monoclinic AlInSe<sub>2</sub> (Cm)
functional: BEEF-vdW
formation energy: -0.6 eV per atom

rhombohedral CoNiGe<sub>2</sub>Si<sub>2</sub> (R-3m)
functional: DFT (LDA)
remark: doubtful: it includes the strain energy of another functional's geometry
formation energy: -0.4 eV per atom